Calculated properties

IrGa2 (space group P-62m) was studied in r²SCAN+SOC, where its density of states within about 0.2 eV of the Fermi energy equals 0.270 states/eV per atom. The (001) surface plane of YbPdZn (space group Pnma) (11.7 Å film) was studied in N12 (remark: doubtful), where its density of states within about 0.2 eV of the Fermi energy equals 0.401 states/eV per atom. MgYPdAu (space group F-43m) was studied in HSE06 hybrid DFT, where its density of states within about 0.2 eV of the Fermi energy equals 0.508 states/eV per atom and its mean Fermi velocity ⟨vF⟩ equals 7.791 10⁵ m/s. Within HSE12s, the (100) surface of GdAu2Si2 (space group I4/mmm) (6.3 Å film) is found to have a density of states within about 0.2 eV of the Fermi energy of 0.412 states/eV per atom, a spin polarisation in the vicinity of the Fermi level of 7.74 % and a largest on-site spin moment of 7.266 Bohr magnetons. Within BEEF-vdW, the (010) surface plane of Y6PSe3S2 (space group C2/m) (17.7 Å film) is found to have a density of states within about 0.2 eV of the Fermi energy of 0.496 states/eV per atom. Within HISS+SOC, the (101) surface plane of Ca4SnP (space group P4/mmm) (4.1 Å film) is found to have a density of states within about 0.2 eV of the Fermi energy of 0.535 states/eV per atom. Within r2SCAN meta-GGA, the (100) surface plane of VFePt2 (space group Pmmn) (8.6 Å film) (remark: doubtful) is found to have a density of states within about 0.2 eV of the Fermi energy of 0.609 states/eV per atom, a spin polarisation in the vicinity of the Fermi level of -47.80 % and a largest on-site spin moment of 3.136 Bohr magnetons. The (10-11) surface plane of CaPt6B2 (space group P6/mmm) (10.8 Å film) was studied in r2SCAN meta-GGA, where its density of states within about 0.2 eV of the Fermi energy equals 0.466 states/eV per atom. Within HSE06 hybrid DFT, the (11-20) surface plane of Zr2TaMoC4 (space group R3m) (8.0 Å film) is found to have a density of states within about 0.2 eV of the Fermi energy of 0.210 states/eV per atom. Within r2SCAN meta-GGA, the (100) surface of AuAl (space group Pnma) (9.3 Å film) (remark: doubtful) is found to have a density of states within about 0.2 eV of the Fermi energy of 0.399 states/eV per atom. Within DFT (PBEsol), the (010) surface plane of Sc3Rh (space group Pnma) (8.4 Å film) is found to have a density of states within about 0.2 eV of the Fermi energy of 1.456 states/eV per atom. CoAg3Zn4 (space group P4/mmm) was studied in r2SCAN meta-GGA, where its density of states within about 0.2 eV of the Fermi energy equals 0.282 states/eV per atom. A (010) thin film of Sc3Sb2Te (about 12 Å thick ({110} on the underlying cubic axes), with Bi for the outermost Sb) was studied in r2SCAN meta-GGA, where its density of states within about 0.2 eV of the Fermi energy equals 0.649 states/eV per atom. The (010) surface plane of TaNbCo2 (space group P2_1/m) (7.8 Å film) was studied in r2SCAN meta-GGA, where its density of states within about 0.2 eV of the Fermi energy equals 0.895 states/eV per atom. The (010) surface plane of Ti3Pt2PdZn2Al (space group Amm2) (12.8 Å film) was studied in r2SCAN meta-GGA, where its density of states within about 0.2 eV of the Fermi energy equals 0.787 states/eV per atom. MgNi2Al (space group P4/mmm) was studied in HSE06 hybrid DFT, where its density of states within about 0.2 eV of the Fermi energy equals 0.399 states/eV per atom and its mean Fermi velocity ⟨vF⟩ equals 6.485 10⁵ m/s. Within DFT-LDA, the (101) surface plane of Ba2Zn (space group I4/mcm) (8.2 Å film) is found to have a density of states within about 0.2 eV of the Fermi energy of 1.216 states/eV per atom. Within r2SCAN meta-GGA, the (110) surface of VIr3In2 (space group P4/mmm) (8.2 Å film) is found to have a density of states within about 0.2 eV of the Fermi energy of 0.653 states/eV per atom. Within mBEEF, Pt8In (space group I4/mmm) is found to have a density of states within about 0.2 eV of the Fermi energy of 0.947 states/eV per atom. Within r2SCAN meta-GGA, the (10-10) surface plane of Sc4Rh2CuZn (space group R-3m) (5.3 Å film) is found to have a density of states within about 0.2 eV of the Fermi energy of 0.831 states/eV per atom. Within HISS, the (10-10) surface plane of La6GaSb2 (space group P-62m) (22.1 Å film) is found to have a density of states within about 0.2 eV of the Fermi energy of 1.050 states/eV per atom. The (100) surface plane of La2Ir2Ni (space group Immm) (4.3 Å film) was studied in r²SCAN+rVV10, where its density of states within about 0.2 eV of the Fermi energy equals 0.879 states/eV per atom. The (010) surface plane of V5Mn6Si (space group Cmmm) (6.0 Å film) was studied in r2SCAN meta-GGA (remark: doubtful), where its density of states within about 0.2 eV of the Fermi energy equals 0.743 states/eV per atom, its spin polarisation in the vicinity of the Fermi level equals -26.86 % and its largest on-site spin moment equals 3.429 Bohr magnetons. TaNiGa (space group I4mm) was studied in DFT (PBEsol), where its density of states within about 0.2 eV of the Fermi energy equals 0.518 states/eV per atom, its mean Fermi velocity ⟨vF⟩ equals 4.711 10⁵ m/s, its isotropic shear modulus μ (Hill approximation) equals 78.69 GPa, its VRH Young's modulus equals 208.2 GPa, its C11 equals 280.6 GPa and its C12 equals 145.6 GPa. Within r2SCAN meta-GGA, the (001) surface of Zr2InN (space group Cmcm) (4.6 Å film) is found to have a density of states within about 0.2 eV of the Fermi energy of 0.537 states/eV per atom. The (001) surface plane of PdCuSn (space group I4/mmm) (20.3 Å film) was studied in optB86b-vdW (remark: doubtful), where its density of states within about 0.2 eV of the Fermi energy equals 0.443 states/eV per atom. The (10-11) surface plane of La6NbO12 (space group R-3) (13.2 Å film) was studied in DFT (PBEsol), where its density of states within about 0.2 eV of the Fermi energy equals 0.487 states/eV per atom. Within optB88-vdW, the (010) surface plane of Zn2Ga3Al3 (space group Immm) (9.9 Å film) (remark: doubtful) is found to have a density of states within about 0.2 eV of the Fermi energy of 0.383 states/eV per atom. The (10-10) surface plane of IrAl2 (space group P-62m) (18.4 Å film) was studied in r2SCAN meta-GGA, where its density of states within about 0.2 eV of the Fermi energy equals 0.315 states/eV per atom. The (001) surface plane of Mg5Au6Ga (space group Immm) (20.8 Å film) was studied in r2SCAN meta-GGA, where its density of states within about 0.2 eV of the Fermi energy equals 0.259 states/eV per atom. Within r²SCAN+SOC, the (010) surface plane of Hf2MoPtSi2 (space group Pmc2_1) (15.4 Å film) is found to have a density of states within about 0.2 eV of the Fermi energy of 0.701 states/eV per atom. The (101) surface of IrNi4 (space group I4/m) (9.0 Å film) was studied in HSE06 hybrid DFT, where its density of states within about 0.2 eV of the Fermi energy equals 0.245 states/eV per atom, its spin polarisation in the vicinity of the Fermi level equals -19.42 % and its largest on-site spin moment equals 1.126 Bohr magnetons.